Experimentally, GeS2 (phase not stated) has a formation enthalpy of -125.4 kJ/mol, or -0.4332 eV/atom (298 K). GeS2 (space group Ibam) was studied in DFT (PBEsol), where its formation energy equals -0.32 eV/atom.
Nb2TiSiC4 (space group P3m1) was studied in PET-OMat-S (machine-learned potential), where its bulk modulus equals 174 GPa.
Within sX-LDA, CsAuPbTe2 (space group Cmme) (keeping the CsAuCdTe2 lattice) is found to have a calculated band gap of 0.38 eV.
Within rVV10, RhPt2Mg3 (space group P4/mmm) is found to have a density of states within about 0.2 eV of the Fermi level of 0.287 states/eV per atom.
Within HSE06 hybrid DFT, SrPdAl3 (space group I4mm) ([001], [110] shear strain component = +2.25%) is found to have a lowest optical phonon at the zone centre (negative if imaginary) of 104.8 cm⁻¹.
In experiments on V2O3 (phase not stated), the band gap is 0.6 eV (approximate, insulating phase below about 150 K). Within HSE06 hybrid DFT, V2O3 (space group Immm) is found to have a calculated band gap of 0.00 eV.
AgBSe2 (space group Cc) (at 2 gigapascals) was studied in r2SCAN meta-GGA (remark: without LO-TO splitting), where its highest zone-center phonon equals 820 cm-1.
Within mTASK, Cs2CdZn2O4 (space group C2/m) is found to have an electron effective mass of 0.43 m_e.